First-principles data

Q: What does r2SCAN+rVV10 give for polar orthorhombic (Pca21) Hf0.5Zr0.5O2 with Ti on 6.25% of the cation sites ((111) film at +1% biaxial strain, one quasi-random Hf15Zr15Ti2O64 cell, uniform polarization reversal through the tetragonal structure)?
A: The V‡ per cation site is 33.59 Å³ and the calculated VBM–CBM gap (at the transition state) is 3.61 eV.